Simulation summary

crystal  theory  remark  work of separation [J/m²]
Cmcm BaPd(010) on F-43m GaP(110)  r²SCAN+rVV10  this method failed a lab check: work of separation  0.982